Calculations on a substitutional Os impurity at the Al site in 2H-aluminium nitride (charge -1, spin 1, about C3v symmetry) with r2SCAN on HSE06 geometries yield a total spin population on the Al atoms of 0.20 electrons, a total spin population on the N atoms of 0.50 electrons and a total spin population on the Os atoms of 1.30 electrons.
With PBEsol on HSE06 geometries, we obtain for Ca on Al's site next to Hf on Al's site in α-Al2O3 (R-3c) (charge +2, spin 1, about C1 symmetry) a total spin population on the Al atoms of -0.01 electrons, a total spin population on the Ca atoms of 0.03 electrons, a total spin population on the Hf atoms of 0.00 electrons and a total spin population on the O atoms of 1.98 electrons.
Calculations on a substitutional Zn impurity at the In site next to a substitutional Al impurity at the In site in bixbyite diindium trioxide (#206) (charge 0, spin 1/2, on the In site with 6 O at a mean 2.18 Å and the In site with 6 O at a mean 2.19 Å, about C1 symmetry) with PBEsol on HSE06 geometries (remark: a lower, rearranged state exists) yield a total spin population on the Al atoms of -0.01 electrons, a total spin population on the In atoms of -0.01 electrons, a total spin population on the O atoms of 1.00 electrons and a total spin population on the Zn atoms of 0.01 electrons.